First-principles data

L21 AlTaCo2 / r2SCAN meta-GGA / formation energy: -0.50 eV per atom
Ni4FeS4 (I-42m) / r2SCAN meta-GGA / density: 5.17 g/cm³ / energy above competing phases: 56 meV/atom / cohesive energy: 4.31 eV/atom / states at Fermi level: 0.60 per eV per atom
NbTiLaO6 (P3, No. 143) / r2SCAN meta-GGA / shear modulus: 55 GPa / Young's modulus: 146 GPa
Ni2Hf3Si3 (Cmcm, No. 63), (1 3 1) surface plane, no spin / r2SCAN meta-GGA / surface energy: 2.12 J/m²